| compound | system | theory | remark | result |
|---|---|---|---|---|
| amorphous gallium zinc oxide with an atomic Ga:Zn ratio of 1:2 | Ga atom (bonded to 5 O; to 4 O without the defect; 3.71 Å from the defect) at an O vacancy with one H 2.1 Å away (charge +1; as H on metal; the missing O was bonded to 3 Ga; the metals nearest to the vacant site are Ga at 1.9 Å, Ga at 2.2 Å, Ga at 2.4 Å, Zn at 2.6 Å and Zn at 2.7 Å) | LAK on r2SCAN geometries | such values missed their lab check; a learned potential made the glass | quadrupole coupling C_Q of ⁷¹Ga -22.0 MHz |
| amorphous multicomponent oxide with In, Ga and Zn cations in a mole ratio of 1:1:2 | O atom (bonded to 2 In and 2 Zn; to 2 In and 1 Zn without the defect; 3.08 Å from the defect) at an O vacancy (charge 0; the missing O was bonded to 1 In, 1 Ga and 2 Zn; nearest metals Ga at 1.6 Å, In at 1.6 Å, Zn at 2.7 Å, Zn at 2.9 Å and Ga at 3.1 Å) | LAK on r2SCAN geometries | such values missed their lab check; a learned potential made the glass | quadrupole coupling C_Q of ¹⁷O -2.83 MHz |